DFT results

DFT-HSE06 gives monoclinic Sr4ZnCdO6 [C2/m] (under 2 GPa pressure) a d_max from Zn to its first coordination shell of 2.133 Å and a ΔV/V_0 of -2.125 %. DFT-r2SCAN gives rhombohedral SrMg2P2O8 [R-3] (lattice fixed to that of SrMg2As2O8) (remark: doubtful) a harmonic average of the effective mass of holes over crystal directions of 2.884 m0. MS1 gives tetragonal Ca2ZrO4 [I4/mmm] a harmonic average of the effective mass of holes over crystal directions of 1.452 m0. SevenNet-l3i5 (machine-learned potential) gives monoclinic Mn3SO8 [P2] (remark: not the ground state) an atomic volume of 9.9 Å³ per atom. LAK predicts that tetragonal MnNi5Ga4 [P4/mmm] has a density of states within about 0.2 eV of the Fermi energy of 0.492 states/eV per atom, a near-E_F spin polarization of -23.19 % and a maximum atom-resolved spin moment of 3.882 Bohr magnetons. MACE-MPA-0+D3(BJ) (machine-learned potential) predicts that ZnSc2GeN4 [I-42m] (on the lattice of ZnIn2GeN4) has a bulk elastic modulus of 108 GPa. PET-OMat-S (machine-learned potential) gives tetragonal MgNiC2 [P4/nmm] an atomic volume of 10.5 Å³ per atom. DFT-r2SCAN predicts that monoclinic PtNiSi2 [Pm] ((001) biaxial strain, ε = +0.8%) has a d_max from Ni to its first coordination shell of 2.812 Å and a relative change in the (001) interplanar spacing of -0.764 %. DFT-PBEsol gives tetragonal BaAl4 [I4/mmm] ((001) biaxial strain, ε = -0.75%) (remark: without LO-TO splitting) a highest-frequency Γ mode without LO–TO splitting of 343 cm^-1. DFT-HSE06 gives CuGa4AlTe8 [P-42m] an onset of the high-absorption region (α ≥ 10/μm) of 2.434 eV, a reflectance at 589 nm of 27.93 %, an index of refraction at 589 nm of 3.210, a k (589 nm) of 0.306, an index of refraction at 193 nm of 1.841 and a k (193 nm) of 2.441. HSE06+D3 predicts that triclinic C4H12F4O2Se2Sn2 [P-1] (under uniaxial strain of +2.4% in the [100] direction, other dimensions fixed) has a calculated minimum direct band gap of 5.097 eV. r²SCAN+D3(BJ) predicts that triclinic C6F8O4 [P-1] (under uniaxial strain of -3% in the [100] direction) has an atomic volume of 11.7 Å³ per atom. PET-MAD-S 1.6 (machine-learned potential) gives CsVN2 [Fd-3m] a G_H of 49.59 GPa, a Young's modulus E in the Hill approximation of 128.9 GPa, an elastic stiffness constant C11 of 147.7 GPa, an elastic stiffness constant C12 of 87.35 GPa, an elastic stiffness constant C44 of 69.18 GPa and a Poisson's ratio ν_H in the Hill approximation of 0.300. HLE17 gives tetragonal KNaSe [P4/nmm] (remark: doubtful) a harmonic average of the effective mass of holes over crystal directions of 1.343 m0. DFT-PBEsol predicts that cubic ordered Cd0.5Zn0.5 [Pm-3m] (remark: doubtful: the cell is unstable against strain in DFT) has an elastic stiffness constant C11 of 41.03 GPa, an elastic stiffness constant C12 of 76.21 GPa and an elastic stiffness constant C44 of -1.50 GPa. rev-vdW-DF2 predicts that monoclinic S [C2/c] (under 1.5 GPa pressure) has a calculated energy gap of 0.97 eV. In the lab, S (Fddd) at ambient pressure shows a band gap of 2.6 eV (300 K).